Simulation summary

r²SCAN gives Ba3Sr3Ag2Au (space group P-62m) a g(EF) of 0.88 per eV per atom. r2SCAN+rVV10 predicts that MnCrS4 (space group C2/m) has a g(EF) of 0.36 per eV per atom. r²SCAN gives LuV2Al20 (space group Fd-3m) a g(EF) of 0.34 per eV per atom. r²SCAN gives Na2Au2Si (space group C2/c) a g(EF) of 0.25 per eV per atom.